DFT results

HSE06 ΔSCF on r2SCAN+rVV10 geometries predicts that a C atom (bonded to H, N and 2 C; C-N 1.47 Å, C-C 1.54 Å) of intact adsorbed SiH3(NiPr2) on hydroxylated monoclinic ZrO2(-111), with 4.5 bridging OH per nm² (coverage 0.75 per nm²) (remark: not checked against measurements; a bond of the surface opens) has a core-level C 1s binding-energy shift (relative to C bonded to H, N and 2 C in gaseous SiH3(NiPr2), 1.47, 1.53 and 1.53 Å from its heavy neighbours) of -1.35 eV.